Computed values

Within DD-PBE0 on HSE06 geometries, the copper-tin pair (Cu_i–Sn_Si) in α-quartz SiO2 (charge +2, spin 1/2, about C1 symmetry, nucleus: Cu with 4 O at 1.87 to 2.22 Å, part of the defect and with the most spin) (remark: not checked against measurements) is found to have an e²Qq/h for ⁶³Cu of -89.5 MHz.